compound	space group	functional	result
Y4Pd3	R-3m, no. 166	DFT (r2SCAN)	N_4d(EF) of Y in states/(eV·Y atom) 0.79; N_4d(EF) of Pd in states/(eV·Pd atom) 0.17
TbVB4	Pbam, no. 55	DFT (r2SCAN)	N_5d(EF) of Tb in states/(eV·Tb atom) 0.18; N_3d(EF) of V in states/(eV·V atom) 0.62; N_2p(EF) of B in states/(eV·B atom) 0.054
Tm6Zn23	Fm-3m, no. 225	DFT (r2SCAN)	N_5d(EF) of Tm in states/(eV·Tm atom) 0.69; N_3d(EF) of Zn in states/(eV·Zn atom) 0.008
V3Pd5	Cmmm, no. 65	DFT (r2SCAN)	N_3d(EF) of V in states/(eV·V atom) 1.62; N_4d(EF) of Pd in states/(eV·Pd atom) 0.43